Simulation summary

r2SCAN gives a neutral missing O atom (site 9 of 10) in triclinic Li₆CuB₄O₁₀ (space group #1) (42-atom cell, μi = μi(pure element)) (remark: doubtful: it includes the strain energy of another functional's geometry) a defect formation enthalpy ΔHf of 5.66 eV.
rVV10 predicts that neutral Se on the S site (site 4 of 6) in trigonal Ti₂Sn₃S₆Se₄ (space group #156) (45-atom cell, μi = μi(pure element)) has a defect formation enthalpy ΔHf of 0.36 eV.
N12 predicts that a neutral missing Pd atom (site 2 of 4) in orthorhombic Fe₃Co₂Pd₄Ni₃ (space group #25) (48-atom cell, μi = μi(pure element)) (remark: doubtful: it includes the strain energy of another functional's geometry) has a defect formation enthalpy ΔHf of 2.32 eV.
PBEsol gives a neutral missing Hf atom (12-fold site) in tetragonal Hf₅Se₄ (space group #87) (27-atom cell, Hf-rich growth conditions) a defect formation enthalpy ΔHf of 1.58 eV.
r2SCAN+D4 gives a neutral O vacancy (site 1 of 4) in MgCd3Zn2O6 (space group R3) (24-atom cell, from the pure elements) a defect formation enthalpy ΔHf of 2.55 eV.
mBEEF gives a neutral O interstitial defect in tetragonal Zr₂AgIn (space group #123) (32-atom cell, μi = μi(pure element)) (remark: doubtful: it includes the strain energy of another functional's geometry) a defect formation enthalpy ΔHf of -3.56 eV.
LDA predicts that a neutral missing Te atom (site 1 of 2) in a sheet of Ta₂Te₂Se (30-atom cell, μi = μi(pure element)) (remark: doubtful: it includes the strain energy of another functional's geometry) has a defect formation enthalpy ΔHf of 3.02 eV.
HSE06 gives neutral Ag on the Ti site (next to 3 Ag, 5 Al, 4 Cu and 4 Ti) in orthorhombic Ti₂AgCuAl₂ (space group #38) (36-atom cell, μi = μi(pure element)) (remark: doubtful: it includes the strain energy of another functional's geometry) a defect formation enthalpy ΔHf of 0.95 eV.
r2SCAN+D3(BJ) gives a neutral F vacancy in CsClF2 (space group Pnnm) (32-atom cell, from the pure elements) a defect formation enthalpy ΔHf of 2.25 eV.
OFR2 predicts that a neutral N interstitial defect in 1T-PtSe₂ (27-atom cell, Se-rich growth conditions) (remark: doubtful: it includes the strain energy of another functional's geometry) has a defect formation enthalpy ΔHf of 2.81 eV.
r2SCAN+D3(BJ) gives a neutral missing Ti atom in tetragonal TiTe (space group #129) (32-atom cell, Te-rich growth conditions) a defect formation enthalpy ΔHf of -0.44 eV.
optB86b-vdW predicts that a neutral F interstitial in SrPtWO6 (space group P312) (27-atom cell, from the pure elements) (remark: doubtful: it includes the strain energy of another functional's geometry) has a defect formation enthalpy ΔHf of -0.96 eV.